Simulation summary

* a-InGaZnO (In:Ga:Zn = 1:3:2), Ga atom (bonded to 4 O; 3.27 Å from the defect) at an O vacancy with one H 2.2 Å away (charge -1; as H on metal; the missing O was bonded to 3 Ga; the metals nearest to the vacant site are Ga at 1.6 Å, Ga at 1.6 Å, Ga at 2.5 Å, Ga at 3.2 Å and Ga at 3.3 Å): r²SCAN (remark: not checked against measurements; a learned potential made the glass; metals trap two of the electrons, and in HSE06 such forms are almost never as stable as charge +1; without the cell's charged background, about 0.2 eV higher per unit of positive charge; with the core hole its sign may differ) initial-state ΔBE(Ga 1s) vs. the Ga mean in the defect-free film 0.29 eV, Ga 1s binding energy shift in the initial-state approximation, relative to the same atom without the defect 0.04 eV
* amorphous GaZnO_x (Ga/Zn = 1/2), O atom (bonded to 3 Ga at 1.84 to 1.92 Å), undefected host, quenched structure no. 7: HSE06 on r²SCAN geometries (remark: such values missed their lab check; a learned potential made the glass) ¹⁷O QCC (C_Q) 5.94 MHz
* reaction Hf(CH3)(NH3)Cp2* → Hf(CH3)Cp2* + NH3* on Hf/N-terminated HfN(100): r²SCAN+rVV10//rev-vdW-DF2 (remark: the same calculation in rev-vdW-DF2 missed its lab check) forward activation barrier from the adsorbed reactant 0.40 eV
* β-gallium(III) oxide, C_{O}-Zr_{Ga}, global-minimum configuration found for each charge state: DD-r²SCAN (remark: not checked against measurements) relaxation volume in charge state -1 with the Fermi level at the valence band maximum 17.7 Å^3, trace of the relaxation volume tensor for q = -1, EF at the CBM 10.5 Å^3, strain derivative of the defect formation energy, dE_f/dε, for biaxial tension in the (001) plane, q = -1, EF at the VBM -334 meV/%, strain sensitivity of the charged-state formation energy at the VBM, q = -1, uniaxial tensile stress along [100], signed per unit tensile strain -85 meV/%